Computed values

CuHg2AlTe4 (Cm) / HISS / theoretical smallest direct gap 1.138 eV / hole effective mass (harmonic mean over directions) 0.239 m_0
CaCl2-type germania, at 4.5 GPa / hybrid DFT (HSE06) / theoretical smallest direct gap 4.055 eV [measured: GeO2 (rutile, P42/mnm) at ambient pressure: band gap 4.68 eV]
Zn6HgCdS8 (P3m1) / hybrid DFT (HSE06) / theoretical smallest direct gap 1.874 eV
RbAgC2 (P4/mmm) / hybrid DFT (HSE06) / theoretical smallest direct gap 3.796 eV
AlB3P2As2 (P3m1), +1% biaxial strain in the (0001) plane / GFN1-xTB (tight binding) (remark: doubtful: the gap is so narrow that the bands may be crossed or inverted) / theoretical smallest direct gap 0.120 eV
NaLi2BiI6 (R3), +3% biaxial strain in the (0001) plane / hybrid DFT (HSE06) / theoretical smallest direct gap 3.442 eV
KO4Cl (I-42m) / DD-PBE0 / theoretical smallest direct gap 11.30 eV [measured: KO4Cl (Pnma): band gap 6.0 eV (approximate value)]
Ag2CaS2 (I4/mmm) / DFT-PBEsol / theoretical smallest direct gap 0.810 eV
AlAuSe2 (P42/m), on the lattice of AgAlSe2 / RS-DDH / theoretical smallest direct gap 4.453 eV
HOF (P212121) / HSE06+D3 / theoretical smallest direct gap 6.444 eV
Mg2SSe (R-3m), at 10 GPa / mBEEF / theoretical smallest direct gap 3.895 eV
Rb2LiBiCl6 (Fm-3m) / CAM-B3LYP / theoretical smallest direct gap 7.755 eV